Simulation summary

CuAu3 (I4/mmm, #139) (biaxial ε_∥ = +1.2%, (100) plane) was studied in PET-OMAD-S (machine-learned potential), where its lowest optical phonon at the zone centre (negative if imaginary) equals 75.15 cm⁻¹.